Calculated properties

According to DFT-r2SCAN, Sc3MgPd12 (P4/mmm) has an absorptive part ε_2 of the interband dielectric function averaged from 800 to 2500 nm of 17.